First-principles data

| formula | space group | system | theory | remark | result |
|---|---|---|---|---|---|
| gaseous AlMe2(hfac) | - | name: (hexafluoroacetylacetonato)dimethylaluminium | binary-encounter-Bethe (BEB) theory on G0W0 levels//ωB97X-D3(BJ) | not checked against measurements | total electron impact ionisation cross-section at 70 eV 25.7 Å²; total electron impact ionisation cross-section at 100 eV 26.3 Å²; total electron impact ionisation cross-section at 200 eV 22.6 Å²; total electron impact ionisation cross-section at 500 eV 14.2 Å²; total electron impact ionisation cross-section at 1000 eV 8.89 Å² |
| cubic In3AlAs4 | P-43m, #215 | Nb-on-Al substitution (NbAl), atomically ordered alloy | hybrid DFT (HSE06) | spin-orbit coupling matters here, and is left out; less sure for a partly filled d or f shell | transition level ε(+/0) measured from the VBM 0.50 eV; transition level ε(+/0) measured down from the CBM 0.53 eV |
| amorphous multicomponent oxide with In, Ga and Zn cations in a mole ratio of 2:1:2 | - | O atom (bonded to 2 In and 1 Ga; 3.49 Å from the defect) at an O vacancy holding two H (charge +2; as one H on metal and a hydroxyl; the missing O was bonded to 2 In and 1 Zn; nearest metals In at 1.8 Å, Zn at 2.5 Å, Zn at 2.7 Å, In at 2.8 Å and Zn at 3.2 Å) | DFT (r2SCAN) | not checked against measurements; a learned potential made the glass; the structure isn't a minimum in HSE06; includes a lasting rearrangement of the glass; without the cell's charged background, about 0.2 eV higher per unit of positive charge; with the core hole its sign may differ | initial-state O 1s core-level binding energy shift relative to the O average in the defect-free film 0.42 eV; initial-state O 1s core-level binding energy shift relative to the same atom in the defect-free structure 0.01 eV |
| indium-doped HfO2 in the polar Pca2_1 phase, In on 6.25% of cation sites with compensating V_O on 1.56% of O sites | - | +2% biaxially strained (111) film, disorder represented by a single Hf30In2O63 SQS, concerted polarization flip via Pbcm as the oxygens pass between cations from one side of their plane to the other | HSE06 on r2SCAN+rVV10 geometries | not checked against measurements | polarisation switching barrier 223.1 meV per formula unit |
| a-InGaO (In:Ga = 1:5) | - | Ga atom (bonded to 4 O; 3.91 Å from the defect) at interstitial H (charge +1; as a hydroxyl; nearest metals Ga at 2.2 Å, Ga at 2.5 Å, In at 2.6 Å, Ga at 2.8 Å and Ga at 3.0 Å) | LAK on r2SCAN geometries | such values missed their lab check; a learned potential made the glass | ⁷¹Ga C_Q -22.1 MHz |
| Ag monomer on Mo(100) | - | - | transition-state theory on PBEsol | the same calculation in r2SCAN+rVV10 missed its lab check on barriers | hopping rate per path in the easiest direction at 25 °C 20000 s⁻¹; hopping rate per path in the easiest direction at 100 °C 780000 s⁻¹; hopping rate per path in the easiest direction at 250 °C 5.1e+07 s⁻¹; hopping rate per path in the easiest direction at 400 °C 5.2e+08 s⁻¹ |
| cubic TaN (tantalum(III) nitride) | Fm-3m, #225 | free-standing (111) slab, 0.38 nm thick,, 3 atomic layers, Ta-terminated on both sides, T = 300 K, transport along [10-1] | DFT (r2SCAN) | not checked against measurements | Sharvin conductance per unit width 5.59 G₀/nm; ballistic electrical conductance divided by cross-section area 1.14 ×10¹⁵ S/m²; ballistic conductance per unit area normalised by its bulk value 0.691; conductivity normalised by its bulk value at the same constant τ 0.446 |
| the aqueous cleavage of the Ge-Ge bond of Ge(GeH3)(OH)2-GeH3 (a cluster model of germanium) by water | - | 2 further explicit waters, in pure water, direct path with no adduct | r2SCAN-D4/SMD//B3LYP-D4 | this method missed its lab check; in ωB97M-V/SMD it lies below a neighboring minimum, so is no barrier from that side | ΔG‡(TS2, H transfer) measured from the separated reactants at 25 °C 107.0 kJ mol⁻¹ |